{"formula": "W(110)-(2×1) with 0.5 ML of O in threefold hollow sites", "case": "surface W atom (bonded to 2 O and 10 W, and to S of the adsorbate; 1.1 Å below the adsorbate-free surface's top heavy atom) beside reacted EtSH (split into C2H5S (on W) and H (on W)), surface coverage 0.88 nm⁻²", "xc": "PBEsol ΔSCF on r²SCAN+rVV10 geometries", "remark": "its lab check passed, but had no case like this; other products may be lower", "BE(W 4f7/2) relative to the Fermi edge with single-line experimental calibration [eV]": 31.83, "ΔBE(W 4f7/2) vs. the substrate peak [eV]": 0.44}